crystal & case & theory & remark & result \\
\hline
wurtzite Al0.67Sc0.33N co-doped with Zn (8.33% of cation sites) and Si (8.33% of cation sites) & zero stress, single Al24Sc16Si4Zn4N48 SQS, lowest-energy unconstrained switching path found, 48 f.u. reversed & HSE06 on r2SCAN+rVV10 geometries & - & calculated VBM–CBM gap (at the transition state) 3.54 eV \\
Zn/Mo co-doped zinc-blende GaN (37.5% Zn and 12.5% Mo, as fractions of cation sites) & zero pressure, one Ga24Zn18Mo6N48 SQS & LDA & the same calculation in HSE06 missed its lab check & calculated VBM–CBM gap (counting any defect levels) 0.35 eV \\